First-principles data

[rev-vdW-DF2] a 6-atom Pt cluster on monolayer MoS2, unreacted with the surface (remark: the same calculation in r2SCAN+rVV10 missed its lab check): energy of the heaped or upright form less the flat-lying form = -1.11 eV
[DFT (PBEsol)] 3-atom Cu cluster on TiN(111), with a full layer of O in the places of the next N, and H on one O in three, no reaction with the surface (remark: the same calculation in r2SCAN+rVV10 missed its lab check; an idealized termination): energy of the heaped or upright form less the flat-lying form = -0.89 eV